Crystal, Space group, Case, Method, Result
Ga4Al2AsSb5, C2, +1% biaxial strain in the (001) plane, HSE, longest center-to-vertex distance in the Sb coordination polyhedron 2.681 Å; strain component in the direction normal to (001) -0.689 %
In4BAs3Sb2, Cm, +1% biaxial strain in the (001) plane, r²SCAN, longest center-to-vertex distance in the Sb coordination polyhedron 2.478 Å; strain component in the direction normal to (001) -0.749 %
SbSe, Imm2, -1.5% biaxial strain in the (010) plane, r²SCAN+D3(BJ), longest center-to-vertex distance in the Sb coordination polyhedron 3.064 Å; strain component in the direction normal to (010) 0.248 %
Sb2O3, Pccn, -, GGA-PBEsol, longest center-to-vertex distance in the Sb coordination polyhedron 2.064 Å
Tl2AgSb, Amm2, at 2 GPa, r²SCAN, longest center-to-vertex distance in the Sb coordination polyhedron 3.257 Å; ΔV/V -5.612 %
arsenopyrite-type rhodium diantimonide, -, +2.4% uniaxial strain along [100], r²SCAN, longest center-to-vertex distance in the Sb coordination polyhedron 2.894 Å; mean lateral strain ε_lat -0.647 %